Computed values

FeMnNi5Pd [P4/mmm] by AM05 => density of states within about 0.2 eV of the Fermi energy 0.778 states/eV per atom, spin polarization P close to the Fermi level -35.13 %, largest local magnetic moment (spin contribution) 3.225 Bohr magnetons
In4NSb3 [P-4m2] by DFT-LDA => density of states within about 0.2 eV of the Fermi energy 0.206 states/eV per atom